Crystal	Method	Eb [meV/Å²]	Interlayer distance [Å]	Interlayer dipole step [eV]
vertical In2Se3-tet/WTeSe heterostructure of monolayers	r2SCAN+rVV10	14.7	3.50	0.0168